{"formula": "Pt3Au on Re-covered Ru(0001) with an applied strain of +1.5% at 120 °C", "xc": "RPBE harmonic vibrations", "stretching frequency ν(M–CO) at the on-top site [cm⁻¹]": 443, "C–O stretching mode of atop-bound CO [cm⁻¹]": 2055}
{"formula": "(111) surface of palladium at 150 °C", "xc": "RPBE harmonic vibrations", "stretching frequency ν(M–CO) at the on-top site [cm⁻¹]": 446, "C–O stretching mode of atop-bound CO [cm⁻¹]": 2055}
{"formula": "+2%-strained Pd/Pt(111) at 200 °C", "xc": "RPBE harmonic vibrations", "stretching frequency ν(M–CO) at the on-top site [cm⁻¹]": 444, "C–O stretching mode of atop-bound CO [cm⁻¹]": 2054}
{"formula": "Cu3Rh on Rh-covered Ir(111) with an applied strain of +1% at 250 °C", "xc": "RPBE harmonic vibrations", "stretching frequency ν(M–CO) at the on-top site [cm⁻¹]": 481, "C–O stretching mode of atop-bound CO [cm⁻¹]": 2008}